Computed values

- Mo₂NiO₆ (P4₂/mnm, #136): r2SCAN+U volume 11.0 Å3/atom